{"compound": "WMo3N4", "space_group": "P-3m1", "method": "r²SCAN", "mean density of states in a window of roughly ±0.4 eV centred on EF [states/eV per atom]": 0.354}
{"compound": "HfZrSe2Te2", "space_group": "P-3m1", "system": "Ti substituting for Hf, 1 in 4", "method": "rev-vdW-DF2", "ΔE_sub [eV]": 0.32}
{"compound": "ilmenite CdSnO3", "space_group": "R-3", "method": "PBE", "volume per atom [Å^3/atom]": 13.6}
{"compound": "Hf4NbN5", "space_group": "R-3m", "method": "rSCAN", "remark": "doubtful: it includes the strain energy of another functional's geometry", "heat of formation [eV per atom]": -1.84}
{"compound": "tetragonal SiS2", "space_group": "I-42d", "method": "PBE+D3(BJ)", "computed largest eigenvalue gap in the neighborhood of the Fermi level [eV]": 3.262, "computed energy of the lowest unoccupied state relative to the highest occupied state [eV]": 3.262}
{"compound": "Ba3ZrSn2O9", "space_group": "P-3m1", "system": "neutral Ba vacancy (site 2 of 2), 45-atom cell", "method": "r²SCAN", "remark": "doubtful", "total spin magnetic moment of the cell [Bohr magnetons]": 1.996}
{"compound": "Sb4S3Se3", "space_group": "Pmn21", "system": "sheet, 2 layers", "method": "LDA", "electron band mass [m_0]": 0.23}
{"compound": "LaRu2P2", "space_group": "I4/mmm", "system": "(101) surface, 7.5 Å film", "method": "PBEsol", "mean density of states in a window of roughly ±0.2 eV centred on EF [states/eV per atom]": 0.779}
{"compound": "Tl2Pt4P3I3", "space_group": "P3m1", "method": "PBEsol", "volume per atom [Å^3/atom]": 22.9}
{"compound": "Ga3Sn", "space_group": "Cm", "method": "PET-OMat-S (machine-learned potential)", "softest optical mode frequency at q = 0 (negative if unstable) [1/cm]": 55.42}
{"compound": "LiMoC2", "space_group": "R-3m", "method": "PBEsol", "mean density of states in a window of roughly ±0.2 eV centred on EF [states/eV per atom]": 0.365, "mean magnitude of the group velocity on the Fermi surface [10⁵ m/s]": 4.424}
{"compound": "Ni2RbCsCl6", "space_group": "P-6m2", "system": "neutral fluorine interstitial (F_i), 30-site supercell, all Δμ = 0 relative to the elemental phases", "method": "r²SCAN", "E_form [eV]": -0.32}
{"compound": "ordered InSe0.5S0.5", "space_group": "R3m", "system": "neutral indium vacancy (VIn) (next to 1 In and 3 Se), 28-site supercell, all Δμ = 0 relative to the elemental phases", "method": "PET-MAD-S 1.6+D3(BJ) (machine-learned potential)", "E_form [eV]": 2.39}
{"compound": "ordered Sc0.25In0.75N", "space_group": "Pm-3m", "system": "scandium-site zirconium (ZrSc), sublattice concentration 1/4", "method": "PBEsol", "ΔE_sub [eV]": 0.76}
{"compound": "SnGe2SiO8", "space_group": "Cmm2", "system": "neutral oxygen vacancy (VO) (next to 1 Ge, 1 Si and 1 Sn), 24-atom supercell", "method": "HSEsol", "computed largest eigenvalue gap in the neighborhood of the Fermi level [eV]": 2.579, "computed energy of the lowest unoccupied state relative to the highest occupied state [eV]": 2.579}
{"compound": "SnTiZrHfS8", "system": "two-dimensional structure", "method": "PBE", "harmonic mean of the directional hole effective masses [m_0]": 0.353}
{"compound": "NbTaLi2O6", "space_group": "R3", "method": "PBE", "volume per atom [Å^3/atom]": 10.9}
{"compound": "α-ZnCl2(110) slab", "system": "film thickness 9.7 Å", "method": "HSE06@PBE", "computed energy band gap [eV]": 5.29}
{"compound": "Ag3Au", "space_group": "P6_3/mmc", "method": "LDA", "mean density of states in a window of roughly ±0.2 eV centred on EF [states/eV per atom]": 0.308}
{"compound": "Mo3TiN4", "space_group": "P6_3/mmc", "system": "neutral molybdenum-on-titanium antisite (MoTi), 32-site supercell, all Δμ = 0 relative to the elemental phases", "method": "PBEsol", "E_form [eV]": 2.17}
{"compound": "InTi2N3(10-10) slab", "space_group": "P-3m1", "system": "film thickness 8.0 Å", "method": "PBEsol", "mean density of states in a window of roughly ±0.2 eV centred on EF [states/eV per atom]": 0.289}
{"compound": "BiSbSe3", "space_group": "R3m", "system": "neutral antimony-on-selenium antisite (SbSe) (next to 3 Sb), biaxial ε∥ = -0.5% on (0001), 35 atoms/cell", "method": "PBE+D3(BJ)", "average outward relaxation of the first-neighbor shell around the defect [Å]": -0.062, "maximum displacement of a host atom from its unrelaxed position [Å]": 0.114}
{"compound": "LuOI", "space_group": "P4/nmm", "system": "iodine-site sulfur (SI), sublattice concentration 1/8", "method": "PBE+D3(BJ)", "remark": "doubtful", "total spin magnetic moment of the cell [Bohr magnetons]": 0.966, "max. atomic spin moment ms [Bohr magnetons]": 0.402}
{"compound": "SnGe2(11-20) slab", "space_group": "P3m1", "system": "hydrogen-terminated film, 4.2 Å thick", "method": "PBEsol", "valence band maximum below the vacuum level [eV]": 4.89}
{"compound": "HgCd2S3", "space_group": "I-4m2", "system": "neutral native mercury interstitial (Hg_i), biaxial ε∥ = +1% on (001), 30 atoms/cell", "method": "HSE06", "computed largest eigenvalue gap in the neighborhood of the Fermi level [eV]": 1.083, "computed energy of the lowest unoccupied state relative to the highest occupied state [eV]": 1.083}
{"compound": "Hf3ZrO8", "space_group": "Pmm2", "method": "PBE0@PBE", "computed largest eigenvalue gap in the neighborhood of the Fermi level [eV]": 7.114, "computed energy of the lowest unoccupied state relative to the highest occupied state [eV]": 7.114}
{"compound": "ZrSi2", "space_group": "Cmcm", "system": "(001) surface, 7.3 Å film", "expt.": "ZrSi2 (Cmcm): work function = 3.8 eV (298 K)", "method": "PBE+rVV10L", "work function φ [eV]": 4.34}
{"compound": "SnGe2SeTe2", "space_group": "P3m1", "system": "neutral Sn vacancy, 24-atom cell", "method": "PBE", "computed largest eigenvalue gap in the neighborhood of the Fermi level [eV]": 0.290, "computed energy of the lowest unoccupied state relative to the highest occupied state [eV]": 0.000}
{"compound": "ordered MoS1.5Se0.5", "space_group": "P3m1", "system": "neutral sulfur-on-molybdenum antisite (SMo) (next to 6 S), 24-site supercell, all Δμ = 0 relative to the elemental phases", "method": "SevenNet-l3i5+D3(BJ) (machine-learned potential)", "E_form [eV]": 5.57}
{"compound": "BaSrCl4", "space_group": "P4/mmm", "system": "(101) surface, 16.3 Å film", "method": "PBEsol", "computed minimum direct energy gap [eV]": 5.120}
{"compound": "Cr2ThB6", "space_group": "Immm", "system": "boron-site fluorine (FB) (site 2 of 2), 16.7% F doping", "method": "PBEsol", "remark": "doubtful: differences from other cells or methods may come from unequal k-meshes, smearings or other settings", "max. atomic spin moment ms [Bohr magnetons]": 0.563}
{"compound": "TaNbFe4Al2", "space_group": "R-3m", "system": "(11-20) surface, 10.4 Å film", "method": "PBEsol", "remark": "doubtful: it includes the strain energy of another functional's geometry", "surface energy [J m-2]": 3.01}